DFT results

compound & space group & method & remark & excess enthalpy over a mechanical mixture of P4/nmm YCoSi and P4/nmm YCoGe [meV per atom] \\
\hline
ordered YCoSi0.25Ge0.75 & I4mm & r²SCAN & doubtful: the cells may be in different spin or electronic states, so their differences needn't come from the stated change & 3.158 \\